## oxygen vacancy (V_O) close to the interface between amorphous Al$_{2}$O$_{3}$ and amorphous SiO$_{2}$, 1.4 Å into the amorphous SiO2 from interface 2, at a site bonded to 1 Al + 1 Si
r2SCAN results
remark: one site in one model; a metastable level in HSE06; not converged with the cell's size; the same calculation in HSE06 missed its lab check
transition level above valence band of amorphous Al2O3 (+2/+1): 2.75 eV
transition level above valence band of amorphous Al2O3 (+1/0): 1.73 eV